Computed values

Calculations on In_6 on β-Si3N4(10-10) (4.5 NH2 nm⁻² and 4.5 NH nm⁻²) (putative global minimum, unreacted with the surface) with GGA-PBEsol (remark: the same calculation in r2SCAN+rVV10 missed its lab check) yield an Eb = [n E_adatom/slab − E_cluster/slab − (n − 1) E_slab]/n of 1.16 eV, a single-atom removal energy, referenced to an isolated adatom on the surface of 1.90 eV, an average energy per atom needed to remove all atoms of the cluster from the surface to vacuum as free atoms of 1.92 eV, an energy to split into supported clusters of 4 and 2 atoms of 1.99 eV and an energy to split into supported clusters of 3 and 3 atoms of 2.30 eV.
With r²SCAN+rVV10, we obtain for 5-atom magnesium nucleus on α-cristobalite SiO2(101) bearing 4.9 single (non-geminal) silanols per nm² (putative global minimum, unreacted with the surface) (remark: this method missed its lab check; may include a change of the surface itself) an Eb = [n E_adatom/slab − E_cluster/slab − (n − 1) E_slab]/n of 0.52 eV, a single-atom removal energy, referenced to an isolated adatom on the surface of 0.67 eV, an energy per atom relative to the bulk metal of 1.10 eV, an average energy per atom needed to remove all atoms of the cluster from the surface to vacuum as free atoms of 0.72 eV and an energy to split into supported clusters of 3 and 2 atoms of 1.64 eV.
Calculations on Sb_5/(2×2)-O/Ru(0001) (θ_O = 0.25 ML, O at hcp sites) (putative global minimum, unreacted with the surface) with GGA-PBEsol (remark: the same calculation in r2SCAN+rVV10 missed its lab check) yield an Eb = [n E_adatom/slab − E_cluster/slab − (n − 1) E_slab]/n of -0.21 eV, a single-atom removal energy, referenced to an isolated adatom on the surface of -0.14 eV and an average energy per atom needed to remove all atoms of the cluster from the surface to vacuum as free atoms of 4.18 eV.
Calculations on Bi_5 cluster adsorbed on Ir(111) (putative global minimum, unreacted with the surface) with GGA-PBEsol (remark: the same calculation in r2SCAN+rVV10 missed its lab check; a larger cell may hold a lower, longer shape) yield an Eb = [n E_adatom/slab − E_cluster/slab − (n − 1) E_slab]/n of -0.17 eV, a single-atom removal energy, referenced to an isolated adatom on the surface of -0.29 eV, an average energy per atom needed to remove all atoms of the cluster from the surface to vacuum as free atoms of 4.44 eV and an energy to split into supported clusters of 3 and 2 atoms of -0.49 eV.
With rev-vdW-DF2, we obtain for 3-atom Co cluster on Cl-covered Si(100)-(2×1), each dimer atom bearing one Cl (lowest energy found, reactions with the surface allowed) (remark: the same calculation in r2SCAN+rVV10 missed its lab check; an atom lies within the surface; the lowest form lies wholly beneath the top layer; it reacts with the surface, and a lower structure may well be missing) an Eb = [n E_adatom/slab − E_cluster/slab − (n − 1) E_slab]/n of 0.39 eV, an energy per atom relative to the bulk metal of 0.74 eV and an average energy per atom needed to remove all atoms of the cluster from the surface to vacuum as free atoms of 4.43 eV.
With RPBE, we obtain for Pd_3 cluster adsorbed on Al(111) (putative global minimum, unreacted with the surface) (remark: the same calculation in r2SCAN+rVV10 missed its lab check) an Eb = [n E_adatom/slab − E_cluster/slab − (n − 1) E_slab]/n of 0.07 eV, a single-atom removal energy, referenced to an isolated adatom on the surface of 0.13 eV and an average energy per atom needed to remove all atoms of the cluster from the surface to vacuum as free atoms of 3.78 eV.